First-principles data

formula & case & theory & remark & highest occupied level of the slab (before the step, relative to vacuum) [eV] & lowest unoccupied level of the slab (before the step, relative to vacuum) [eV] & change in the cell's outward dipole (at the transition state, from the surface before the step) [e Å] \\
\hline
α-cristobalite SiO2(101) surface with 4.9 single silanol groups/nm² & reaction Sn-O-H* + Sn(NMe2)4 → Sn-O-Sn(NMe2)3* + HNMe2 (next cycle's ligand exchange; following O-H* + SnCl4 → O-SnCl3* + HCl and then O-SnCl3* + H2O → O-SnCl2(OH)* + HCl and then O-SnCl2(OH)* + H2O → O-SnCl(OH)2* + HCl and then O-SnCl(OH)2* + H2O → O-Sn(OH)3* + HCl; the grafted Sn is bonded to one O and one OH of the surface), cell area 1.63 nm² & r2SCAN+rVV10 & the starting surface has a lower form & -7.86 & -2.91 & 0.46 \\